DFT results

HSE12 predicts that MnFe3PtNi [Pmm2] has a computed bandgap energy of 0.00 eV.
v2-sregTM predicts that Ti2NbSe3Te3 [P3m1] has a computed bandgap energy of 0.00 eV.
GGA-PBEsol predicts that TiVO4 [I-4m2] (biaxially strained by -0.75% in the (001) plane) has a computed bandgap energy of 0.00 eV.
HSEsol gives AlVNb2O8 [Cm] (spins ferromagnetic) a computed bandgap energy of 2.49 eV.
TPSSh gives Li4HF3 [Pm-3m] (+0.75% uniaxial strain along [111]) a computed bandgap energy of 8.30 eV.
HSE06 hybrid DFT gives NaNCO [Cmcm] a computed bandgap energy of 6.16 eV.
HSE06 hybrid DFT predicts that CuAuBiSn2 [P3m1] has a computed bandgap energy of 0.00 eV.
TPSS gives Hf2GeSiO8 [P2/m] (keeping the Hf2SnSiO8 lattice) a computed bandgap energy of 1.61 eV.
HSE06 hybrid DFT gives PbHgSeTe [P3m1] (on the lattice of CdHgSeTe) a computed bandgap energy of 0.39 eV.
HSE06+D3 predicts that CdClI [P21/m] (+2.4% uniaxial strain parallel to [001]) has a computed bandgap energy of 3.33 eV.
HSE06 hybrid DFT gives W3SiC [Cmcm] a computed bandgap energy of 0.00 eV.
r2SCAN+D3(BJ) predicts that Ti3Te2Se [C2/m] has a computed bandgap energy of 0.00 eV.